DFT results

| compound | space group | system | theory | remark | E_f [eV per atom] | measured |
|---|---|---|---|---|---|---|
| trigonal ordered Hg0.5Zn0.5S0.75Se0.25 | P3m1 | - | LDA | doubtful: it includes the strain energy of another functional's geometry | -0.5 | - |
| tetragonal Ba2BiTaO6 | P4/mmm | - | r²SCAN | - | -2.6 | - |
| hexagonal BeVN2 | P63/mmc | - | MACE-MPA-0 (machine-learned potential) | - | -0.7 | - |
| Ga2Al3As5 | R3m | - | optB88-vdW | - | -0.5 | - |
| monoclinic Ta2F | C2/m | - | PW91 | - | -0.9 | - |
| rock-salt YN | - | - | r²SCAN | doubtful: it includes the strain energy of another functional's geometry | -2.0 | formation enthalpy -71.5 kcal/mol (fcc, 298 K) |
| trigonal BaTiCO | P3m1 | - | SevenNet-0 (machine-learned potential) | doubtful: it relaxed to a cell whose proportions differ from the given one's by over 8% | -1.1 | - |
| tetragonal MgSc2GeO6 | P4/mmm | - | GGA-PBEsol | - | -2.3 | - |
| LuInGa2O6 | P-3m1 | - | SevenNet-0+D3(BJ) (machine-learned potential) | - | -2.4 | - |
| rhombohedral ZrTi2Nb2N5 | R3m | - | PET-MAD-S 1.6 (machine-learned potential) | - | -1.6 | - |
| Mg2CdZnO4 | R-3m | - | RPBE | - | -1.9 | - |
| rhombohedral GaAl5N6 | R3 | - | SevenNet-l3i5+D3(BJ) (machine-learned potential) | - | -1.4 | - |
| cubic GeTe | - | - | LAK | - | 0.1 | GeTe (R3m): formation enthalpy -7.8 kcal/mol, or -0.169 eV/atom (298 K) |
| orthorhombic Ag3PS4 | Pmn21 | - | GGA-PBEsol | - | -0.2 | - |
| TiVO3 | R3c | - | GGA-PBE | - | -2.6 | - |
| PtSSe | - | sheet | GGA-PBE | - | -0.4 | - |
| trigonal ordered Ga0.5In0.5N | P3m1 | - | PET-OMAD-S (machine-learned potential) | - | -0.2 | - |
| Ge2Si3C3Sn2 | P3m1 | - | MACE-MPA-0 (machine-learned potential) | - | 0.4 | - |
| rhombohedral HfZrCN | R3m | - | SevenNet-0 (machine-learned potential) | - | -1.4 | - |
| Sr2HfZrO6 | Pmm2 | - | r²SCAN | - | -3.7 | - |
| tetragonal SnPb2CGe2 | I-4m2 | - | GGA-PBEsol | - | 0.7 | - |
| rhombohedral Ru2NiCo | R-3m | - | GGA-PBEsol | - | 0.2 | - |
| rhombohedral LiGaS2 | R3m | - | GGA-PBE | - | -0.8 | - |
| SrC2N2O2 | C2/c | - | GGA-PBEsol | - | -1.2 | - |
| Al2O2Te | I4/mmm | - | vdW-DF-cx | doubtful: it includes the strain energy of another functional's geometry | -1.8 | - |
| cubic KNaSe | F-43m | - | MACE-MPA-0 (machine-learned potential) | - | -1.0 | - |
| CrCl3 | - | ultrathin sheet | LDA | - | -1.3 | - |
| chalcopyrite AgInSe2 | - | - | GGA-PBEsol | - | -0.4 | formation enthalpy -0.6265 eV/atom |
| rhombohedral ScGeSbTe4 | R3m | - | r²SCAN | doubtful: it includes the strain energy of another functional's geometry | -0.5 | - |
| monoclinic CsAg3S2 | C2/m | - | PBE+D4 | doubtful: it includes the strain energy of another functional's geometry | -0.4 | - |
| Co2Si | Pnma | spins ferromagnetic | r²SCAN | doubtful: it includes the strain energy of another functional's geometry | -0.3 | Co2Si (Pnma): formation enthalpy -27.6 kcal/mol (298 K, listed as formation energy) |
| monoclinic ZnN2H4Se | P21 | - | LDA | doubtful: it includes the strain energy of another functional's geometry | -0.5 | - |